MnRhCuAl2 (space group I4mm) by DFT (r2SCAN) => modulus of rigidity (G) 71 GPa, E-modulus 183 GPa